DFT results

SiH2CH3 adsorbed on Si-terminated tetragonal MoSi2(112) precovered with 5.6 I per nm², 1.24 nm² cell | RPBE//rev-vdW-DF2 (remark: the same calculation in rev-vdW-DF2 missed its lab check on clean surfaces; the layer rearranges into a higher form than its reference, and a lower one may exist; the search may have missed a lower arrangement of the layer) | formation energy (against CH4(g), SiH4(g) and H2(g)) 1.55 eV | change in adsorption energy from the clean surface (positive if weaker) 1.71 eV
hydroxylated monoclinic ZrO2(-111), with 2.3 terminal OH, 2.3 bridging OH and 2.3 H2O per nm², etch step HBr(g) → Br (on 1 Zr) + H (on 1 O) (HBr splitting its H-Br bond, starting over Zr and O), 1.33 nm² cell | r2SCAN+rVV10 (remark: not checked against measurements) | activation barrier (from the adsorbed state) 0.07 eV | transition-state energy (relative to the separated reactants) -0.36 eV | reverse barrier 1.30 eV | overall barrier (largest rise from any state to a later one) 0.07 eV
Th diffusion along the coherent interface of Ir(111) with Ru(0001), 1:1 surface cells in registry, relative rotation 0°, ruthenium strained by 0.5% and 0.5% | RPBE (remark: the same calculation in r2SCAN missed its lab check; an idealized interface) | energy of the substitutional Th above the most stable state of Th there 0.00 eV | energy of the pair of substitutional Th and a vacancy on Ir sites above the most stable state of Th there 0.48 eV
3C-SiC, Co-on-Si substitution, 1 × 10²⁰ cm⁻³ neutral defects, each with 1 unpaired spin | PBEsol (partly with r2SCAN force constants) + T-matrix and Boltzmann transport (remark: the same calculation in r2SCAN missed its lab check; leaves out scattering by the defect's spin or reorientation; rough, as its spin state depends on the k-points; rough, as an atom is too loosely held to be harmonic) | mean phonon-defect scattering rate from the force-constant change alone (2 THz) 140 ns⁻¹ | mean phonon-defect scattering rate from the force-constant change alone (3 THz) 140 ns⁻¹ | mean phonon-defect scattering rate from the force-constant change alone (4 THz) 130 ns⁻¹ | mean phonon-defect scattering rate from the force-constant change alone (6 THz) 110 ns⁻¹ | mean phonon-defect scattering rate from the force-constant change alone (8 THz) 110 ns⁻¹ | mean phonon-defect scattering rate from the force-constant change alone (12 THz) 71 ns⁻¹
hydroxylated α-Al2O3(0001), with 5.1 terminal OH and 5.1 bridging OH per nm², C atom (in C6H8N, which has no bond to the surface; bonded to 2 C and N) of reacted aniline (turned into C6H8N (with H from the slab, with no bond to the surface)), coverage 0.73 per nm² | PBEsol ΔSCF on r2SCAN+rVV10 geometries (remark: other products may be lower) | core-level C 1s binding energy (from the vacuum level of the adsorbate-free surface, calibrated to one measured line) 292.23 eV
β-Si$_{3}$N$_{4}$ (0001) with surface densities of 6.0 nm⁻² for NH$_{2}$ and 6.0 nm⁻² for NH, C atom (in C3NiO3; bonded to O and Ni; one of 3 alike) of the adsorbed product of the step Ni(CO)4 → Ni(CO)3* + CO, coverage 0.67 × 10¹⁴ cm⁻² | PBEsol ΔSCF on r2SCAN+rVV10 geometries (remark: not checked against measurements; the product may have lower forms; less sure, as electrons probably drifted into a level that the hole pulls down) | core-level C 1s binding-energy shift (relative to C bonded to O and Ni in gaseous Ni(CO)4) -2.86 eV
O vacancy with added H near the interface of SiO$_{2}$ on the polar faces of GaN, 2.5 Å deep in a-SiO$_{2}$ on Ga-face GaN (0001), interface 1 | HISS (remark: one site in one model; shallow levels aren't counted; the passivant doesn't stay bonded at the defect; the defect moves or rebonds away from this site) | stable charge with the Fermi level at the VBM of GaN 3 e | stable charge with the Fermi level at the CBM of GaN -1 e
clean GaN(10-10), band of the symmetric C-H stretch of CH3 bonded to N (8 modes per cell) at the reacting site after the step Hf(NMe2)4 → Hf(NMe2)3* + NMe2*, 1.0 nm² per periodic cell | rev-vdW-DF2 (remark: not checked against measurements; the product may have lower forms) | infrared intensity (per cell, field normal to the surface) 130 km/mol
B_Ti substitutional defect in amorphous TiSi, arithmetic mean over sites | PBEsol on r2SCAN geometries (remark: not checked against measurements; a learned potential made the glass) | substitution energy (against bulk B and bulk Ti) 2.52 eV
CH$_{3}$F adsorbate on Mo$_{5}$Si$_{3}$(110), Si-terminated | rev-vdW-DF2 (remark: this method missed its lab check on binding energies) | harmonic free energy of adsorption at 10 Pa (200 °C) 0.76 eV | harmonic free energy of adsorption at 10 Pa (300 °C) 0.95 eV | harmonic free energy of adsorption at 10 Pa (400 °C) 1.13 eV
HfZrO4 in Pc, Ti on Hf's site next to interstitial H, polar orthorhombic phase, Hf and Zr in alternate (001) planes, charge -3, spin 1, about C1 symmetry, nucleus: H with 1 Hf at 1.97 Å, 1 Zr at 1.97 Å and 2 O at 2.15 to 2.17 Å, part of the defect, 2.64 Å from the atom with the most spin | HSE06 | isotropic ¹H hyperfine coupling a -1.21 MHz | axial ¹H hyperfine coupling b (A∥ = a + 2b) 4.14 MHz | net spin on the atom (in its Voronoi cell) 0.019 electrons | net s spin on the atom (in its PAW sphere) -0.001 electrons
amorphous Ga-Zn oxide (Ga:Zn = 2:1), Ga atom (bonded to 4 O; 3.60 Å from the defect) at an O vacancy with one H 3.0 Å away (charge -1; as H on metal; the missing O was bonded to 2 Ga and 2 Zn; the metals nearest to the vacant site are Ga at 1.1 Å, Ga at 1.7 Å, Zn at 2.5 Å, Ga at 3.2 Å and Zn at 3.4 Å) | r2SCAN (remark: not checked against measurements; a learned potential made the glass; metals trap two of the electrons; includes a lasting rearrangement of the glass; without the cell's charged background, about 0.2 eV higher per unit of positive charge; with the core hole its sign may differ) | initial-state Ga 1s binding-energy shift (relative to its element's mean in the defect-free film) 0.11 eV | initial-state Ga 1s binding-energy shift (relative to the same atom without the defect) -0.03 eV
OH-bearing amorphous HfO$_{2}$ with 6.7 OH per nm², recoil ejection of H from the surface, PKA: outermost H with 1 H–O bond to the surface, E$_{PKA}$ = 6.176 eV, direction: outward normal, cell: 1.19 nm², temperature: 0 K, one trajectory | r2SCAN molecular dynamics (remark: a learned potential made the glass) | force pulling the H back (at 1.64 fs) 5.28 eV/Å | force pulling the H back (at 3.75 fs) 4.82 eV/Å | force pulling the H back (at 7.9 fs) 1.45 eV/Å | force pulling the H back (at 17.21 fs) 0.13 eV/Å
bare Ta(110), surface Ta atom (bonded to H and 10 Ta, and to Ge of the adsorbate; 0.1 Å above the adsorbate-free surface's top heavy atom; one of 2 alike) beside reacted GeH4 (split into GeH (on Ta) and 3 × H (on Ta)), coverage 0.81 per nm² | r2SCAN ΔSCF on r2SCAN+rVV10 geometries (remark: its lab check passed, but had no case like this; other products may be lower) | core-level Ta 4f7/2 binding energy (from the Fermi level, calibrated to one measured line) 21.93 eV | core-level Ta 4f7/2 binding-energy shift (relative to the substrate's own line) 0.36 eV | initial-state part of the Ta 4f7/2 shift (relative to the substrate's own line) 0.38 eV | final-state (screening) part of the Ta 4f7/2 shift (relative to the substrate's own line) -0.02 eV
shorted FeCAP made of (001)-oriented Pca21 ZrO$_{2}$ and (111)-oriented, titanium-terminated TiN electrodes, 8 cation planes thick, rock-salt TiN strained to fit the film, abrupt single-domain model, polarization counted from cubic fluorite, with 1/2 F added for each outermost cation at its top interface, polarized away from the top interface | PBEsol with a finer k-mesh on r2SCAN+rVV10 geometries (remark: the same calculation in HSE06 missed its lab check; a band edge is near the Fermi level in r2SCAN+rVV10, so carriers may spill into the film; electrons in the film probably pin an interface's barrier) | electron barrier (interface that the polarization points away from) 0.62 eV | electron barrier (interface that the polarization points toward) 0.26 eV | hole barrier (interface that the polarization points away from) 3.25 eV | hole barrier (interface that the polarization points toward) 3.61 eV
clean TiN(100) surface after addition of 8.4 O/nm², recoil ejection of TiO from the surface, kick away from the surface along its normal, on TiO as a whole incl. bridging ligands, 1 Ti-N, 3 Ti-O and 1 O-Ti anchoring bonds, Ti 0.25 Å below the topmost atom, 0.71 nm² cell, 0 K | r2SCAN | mean Bader charge of the N bonded to it (before the kick) -1.44 e | mean Bader charge of the O bonded to it (before the kick) -1.05 e | mean Bader charge of the Ti bonded to it (before the kick) 2.08 e